* AlTiOs₂ (210) surface (Fm3̄m, cubic): DFT-r2SCAN electron work function 4.5 eV
* C15 Laves phase Pd₂Ba (331) surface (Fd3̄m, cubic): r²SCAN+rVV10 electron work function 2.8 eV
* V₄N₅ (101̄8) surface (P6₃/mmc, hexagonal): DFT-PBEsol electron work function 4.1 eV
* La₂SrBaO₄ (112) surface (P4/mmm, tetragonal): DFT-r2SCAN electron work function 2.8 eV
* NaYB8 (Cmmm), (311) surface: DFT-r2SCAN electron work function 4.2 eV
* Th₂CBr₂ (0001) surface (R3̄m, rhombohedral): r²SCAN+rVV10 electron work function 4.1 eV
* YW2O6 (Pmc21), (210) surface: DFT-r2SCAN electron work function 3.4 eV
* In₄AuSr (112) surface (Cmcm, orthorhombic): DFT-r2SCAN electron work function 3.8 eV
* A15 Mo₃Ge (111) surface (Pm3̄n, cubic): DFT-r2SCAN electron work function 4.1 eV
* GeIrSe (001) surface (P2₁/c, monoclinic): r²SCAN+rVV10 electron work function 5.2 eV
* Ni₃FeB₂ (110) surface (Fmm2, orthorhombic): DFT-r2SCAN electron work function 4.6 eV
* RuIr2 (P63/mmc), (10-10) surface: r²SCAN+rVV10 electron work function 5.3 eV